Simulation summary

| crystal | symmetry | theory | remark | energy of mixing from SmN and LaN in the Fm-3m structure [meV/atom] |
|---|---|---|---|---|
| lanthanum samarium nitride (LaSm$_3$N$_4$) | Pm$\bar{3}$m | HSE06 | doubtful: the cell and its end members may not have kept one structure | -434.2 |